Task: estimate the DFT (PBEsol) result for rhombohedral zinc indium aluminum sulfide Zn3InAlS6 (R3, no. 146).
Answer: formation enthalpy -0.8 eV per atom

Q: What does DFT-LDA give for trigonal Pb3HfTiMnO9 (P3m1, no. 156) (remark: doubtful: it includes the strain energy of another functional's geometry)?
A: The formation enthalpy is -2.4 eV per atom.

Task: estimate the MACE-MPA-0 (machine-learned potential) result for trigonal hafnium niobium tin sulfide HfNbSnS6 (P-31m, no. 162) (remark: doubtful: it includes the strain energy of another functional's geometry).
Answer: formation enthalpy -0.9 eV per atom

Task: estimate the r2SCAN meta-GGA result for tetragonal Ti2Co4ZnAl intermetallic (P4/mmm, no. 123).
Answer: formation enthalpy -0.4 eV per atom

Task: estimate the r2SCAN meta-GGA result for tetragonal YFe2Al2 intermetallic (I4/mmm, no. 139) (spins ferromagnetic) (remark: doubtful).
Answer: formation enthalpy -0.1 eV per atom

Q: What does DFT (PBEsol) give for SrSnV2O8 (P-3m1)?
A: The formation enthalpy is -2.4 eV per atom.

Q: What does DFT (PBEsol) give for In3PAs2 (Pm) (Pm order with 50% unlike pairs)?
A: The formation enthalpy is -0.2 eV per atom.

Task: estimate the rVV10 result for trigonal zirconium molybdenum selenide ZrMo4Se10 (P-3m1, no. 164).
Answer: formation enthalpy -0.5 eV per atom

Task: estimate the HSE06 hybrid DFT result for TiC (P-6m2) (remark: doubtful: it includes the strain energy of another functional's geometry).
Answer: formation enthalpy -0.2 eV per atom
In experiments on TiC (Fm-3m), the formation enthalpy is -184.1 kJ/mol (298.15 K, oxygen bomb calorimetry).

Q: What does DFT (PBEsol) give for monoclinic Pt7In3 intermetallic (C2/m, no. 12)?
A: The formation enthalpy is -0.4 eV per atom.

Q: What does SevenNet-l3i5 (machine-learned potential) give for tetragonal hafnium tin oxide Hf3SnO8 (P-4m2, no. 115)?
A: The formation enthalpy is -3.0 eV per atom.

Task: estimate the r2SCAN meta-GGA result for tetragonal Ag2CuSiTe4 (I-42m, no. 121).
Answer: formation enthalpy -0.1 eV per atom

Q: What does SCAN give for orthorhombic Pt5Al6 intermetallic (Immm, no. 71)?
A: The formation enthalpy is -1.2 eV per atom.

Task: estimate the DFT (PBEsol) result for orthorhombic Cr2Ru3Rh3Zn4 intermetallic (Pmmm, no. 47).
Answer: formation enthalpy -0.1 eV per atom

Q: What does r2SCAN meta-GGA give for ZrSiC2 (Pmm2)?
A: The formation enthalpy is 0.4 eV per atom.

Task: estimate the MACE-MPA-0 (machine-learned potential) result for cubic MgTaRh2 intermetallic (Fm-3m, no. 225).
Answer: formation enthalpy -0.6 eV per atom

Task: estimate the rVV10 result for CSe2 (R-3c).
Answer: formation enthalpy 0.7 eV per atom

Q: What does DFT-LDA give for tetragonal platinum phosphide Pt2P (P4/mmm, no. 123)?
A: The formation enthalpy is -0.2 eV per atom.

Task: estimate the DFT-LDA result for tetragonal scandium platinum arsenide Sc2Pt8As (P4/mmm, no. 123) (remark: doubtful: it includes the strain energy of another functional's geometry).
Answer: formation enthalpy -0.9 eV per atom

Task: estimate the r2SCAN meta-GGA result for BaBi2Ga2O7 (R32).
Answer: formation enthalpy -1.9 eV per atom

Task: estimate the optB88-vdW result for tetragonal TaIr3 intermetallic (I4/mmm, no. 139).
Answer: formation enthalpy -0.6 eV per atom

Task: estimate the HSE06 hybrid DFT result for tetragonal Al4SnSb2Se (I-42m, no. 121).
Answer: formation enthalpy -0.3 eV per atom

Q: What does RPA@r²SCAN give for tetragonal Ti4MoIr3 intermetallic (I4/mmm, no. 139) (remark: doubtful: it includes the strain energy of another functional's geometry)?
A: The formation enthalpy is -0.8 eV per atom.

Task: estimate the r²SCAN+rVV10 result for trigonal Hf3Mo2Se9Te (P3m1, no. 156).
Answer: formation enthalpy -1.0 eV per atom